DFT results

Formula  Space group  Case  Functional  Remark  Result
indium monophosphide  No. 216  recoil event initiated on the indium sublattice, bonded to 4 P, 144-atom cell at 0 K, kicked about 3° off [-1-1-1], 68° from pointing at a bonded neighbour, on a line that passes 2.2 Å from the P atom 4.4 Å ahead, one trajectory after a recoil of 10.9 eV  r2SCAN molecular dynamics  may be off, as a trajectory didn't conserve energy well  kinetic energy of the struck atom (at 7.84 fs) 10.54 eV; kinetic energy of the struck atom (at 10.51 fs) 10.34 eV; kinetic energy of the struck atom (at 15.94 fs) 9.89 eV; kinetic energy of the struck atom (at 24.31 fs) 9.19 eV; kinetic energy of the struck atom (at 33.02 fs) 8.41 eV; kinetic energy of the struck atom (at 51.96 fs) 6.30 eV
boron nitride  -  recoil event initiated on the nitrogen sublattice, hexagonal BN structure, bonded to 3 B, 192-atom cell at 0 K, at r2SCAN+rVV10's lattice, kicked along [0.76 -1 0.24 -0.22], 24° from pointing at a bonded neighbour, on a line that passes 0.6 Å from the B atom 1.3 Å ahead, one trajectory after a recoil of 32.6 eV  r2SCAN molecular dynamics  -  kinetic energy of the struck atom (at 2.66 fs) 21.85 eV; kinetic energy of the struck atom (at 3.76 fs) 14.11 eV; kinetic energy of the struck atom (at 5.73 fs) 10.15 eV; kinetic energy of the struck atom (at 8.14 fs) 8.73 eV; kinetic energy of the struck atom (at 11.53 fs) 6.94 eV; kinetic energy of the struck atom (at 18.23 fs) 4.93 eV
GaN  P63mc  recoiling N atom, wurtzite structure, bonded to 4 Ga, 192-atom cell at 0 K, kicked about 3° off [000-1], 3° from pointing at a bonded neighbour, on a line that passes 0.1 Å from the Ga atom 1.9 Å ahead, one trajectory after a recoil of 74 eV  r2SCAN molecular dynamics  the pseudopotentials are a few % off in the closest collision  kinetic energy of the struck atom (at 293.17 fs) 0.06 eV; kinetic energy of the struck atom (at 437.86 fs) 0.13 eV; kinetic energy of the struck atom (at 657.65 fs) 0.02 eV
ordered In0.5Ga0.5As  -  recoil event initiated on the indium sublattice, CuAu-ordered zinc blende structure, bonded to 4 As, 144-atom cell at 0 K, kicked along [1 0.68 -0.52], 62° from pointing at a bonded neighbour, on a line that passes 1.3 Å from the As atom 4.7 Å ahead, one trajectory after a recoil of 10.9 eV  r2SCAN molecular dynamics  -  kinetic energy of the struck atom (at 75.52 fs) 3.52 eV; kinetic energy of the struck atom (at 116.37 fs) 1.21 eV; kinetic energy of the struck atom (at 168.87 fs) 0.29 eV; kinetic energy of the struck atom (at 251.37 fs) 0.14 eV; kinetic energy of the struck atom (at 371.37 fs) 0.13 eV; kinetic energy of the struck atom (at 558.87 fs) 0.06 eV
aluminium antimonide  No. 216  recoil event initiated on the aluminum sublattice, bonded to 4 Sb, 144-atom cell at 0 K, kicked along [0.34 0.92 -1], 49° from pointing at a bonded neighbour, on a line that passes 1.1 Å from the Al atom 4.2 Å ahead, one trajectory after a recoil of 7.57 eV  r2SCAN molecular dynamics  -  kinetic energy of the struck atom (at 404.6 fs) 0.01 eV; kinetic energy of the struck atom (at 609.13 fs) 0.12 eV
InGaZnO4  -  recoiling O atom, layered, Ga/Zn-ordered structure, axes b < a < c, bonded to 1 Ga and 3 In, 182-atom cell at 0 K, kicked along [-0.93 1 -0.13], 51° from pointing at a bonded neighbour, on a line that passes 0.7 Å from the O atom 3.3 Å ahead, one trajectory after a recoil of 20.6 eV  r2SCAN molecular dynamics  may be off, as a trajectory didn't conserve energy well  kinetic energy of the struck atom (at 312.97 fs) 0.02 eV; kinetic energy of the struck atom (at 470.46 fs) 0.02 eV
aluminium arsenide  No. 216  recoil event initiated on the aluminum sublattice, bonded to 4 As, 144-atom cell at 0 K, kicked along [-1 1 0.2], 43° from pointing at a bonded neighbour, on a line that passes 0.6 Å from the Al atom 4.0 Å ahead, one trajectory after a recoil of 10.9 eV  r2SCAN molecular dynamics  -  kinetic energy of the struck atom (at 3.84 fs) 10.38 eV; kinetic energy of the struck atom (at 5.15 fs) 9.99 eV; kinetic energy of the struck atom (at 7.84 fs) 8.94 eV; kinetic energy of the struck atom (at 10.71 fs) 7.73 eV; kinetic energy of the struck atom (at 17.05 fs) 6.43 eV; kinetic energy of the struck atom (at 23.72 fs) 6.15 eV
moly disulfide  -  recoil event initiated on the molybdenum sublattice, 2H polytype, bonded to 6 S, 150-atom cell at 0 K, at r2SCAN+rVV10's lattice, kicked along [-0.32 1 -0.68 -0.47], 16° from pointing at a bonded neighbour, on a line that passes 0.7 Å from the S atom 2.3 Å ahead, one trajectory after a recoil of 22.6 eV  r2SCAN molecular dynamics  -  kinetic energy of the struck atom (at 766.52 fs) 0.29 eV; kinetic energy of the struck atom (at 1146.71 fs) 0.11 eV
gallium(III) antimonide  No. 216  recoil event initiated on the gallium sublattice, bonded to 4 Sb, 144-atom cell at 0 K, kicked along [-1 -0.72 0.65], 11° from pointing at a bonded neighbour, on a line that passes 0.5 Å from the Sb atom 2.6 Å ahead, one trajectory after a recoil of 15.7 eV  r2SCAN molecular dynamics  the pseudopotentials are a few % off in the closest collision  kinetic energy of the struck atom (at 57.52 fs) 0.93 eV; kinetic energy of the struck atom (at 88.48 fs) 0.93 eV; kinetic energy of the struck atom (at 134.47 fs) 0.54 eV; kinetic energy of the struck atom (at 194.47 fs) 0.80 eV; kinetic energy of the struck atom (at 292.17 fs) 1.12 eV; kinetic energy of the struck atom (at 435.47 fs) 1.13 eV